Computed values

## CuAu-I ordered InGaAs2 [P-4m2], (H_i + V_In) complex, layer-by-layer In/Ga ordering on (001) in place of the nearly random real alloy, charge q = -2, Cs-symmetric
HSE06 at r2SCAN's lattice results
bond length H-As (at the defect, 64-site cell, one k-point): 1.512 Å